Calculated properties

Al1 As1 In3 P3 in Amm2, No. 38, (010) biaxial strain, ε = +1.2%; r²SCAN; volume per atom 25.4 Å3/atom